DFT results

At the DD-PBE0 on HSE06 geometries level, a defect pair of the H interstitial and a Sc-for-Al substitution in AlN (charge 0, spin 1/2, about Cs symmetry, nucleus: Al with 4 N at 1.88 to 1.90 Å, 3.95 Å from the atom with the most spin, mean of 2 alike) (remark: this charge is never the stable one; the isotropic part lacks core polarization) shows a ²⁷Al isotropic hyperfine coupling constant of 24.8 MHz and an axial part b of the aluminum-27 hyperfine interaction (A∥ = A<sub>iso</sub> + 2b) of 2.77 MHz.
According to PBEsol on HSE06 geometries, Ga on Al's site next to N on O's site in alpha-Al2O3 (space group R-3c) (charge +2, spin 1/2, about C1 symmetry, nucleus: Al with 6 O at 1.84 to 2.04 Å, 2.88 Å from the atom with the most spin) (remark: the isotropic part lacks core polarization) has a ²⁷Al isotropic hyperfine coupling constant of 16.9 MHz and an axial part b of the aluminum-27 hyperfine interaction (A∥ = A<sub>iso</sub> + 2b) of 2.23 MHz.